DFT results

PBE0-D3(BJ) predicts that gaseous InMe2(NEtMe) has an In-C bond length (central atom to ligand) of 2.149 Å, an In-N bond length (central atom to ligand) of 2.036 Å, a q(In) of the central atom, IAO of 0.97 e and a q_Bader(In), central atom of 1.32 e.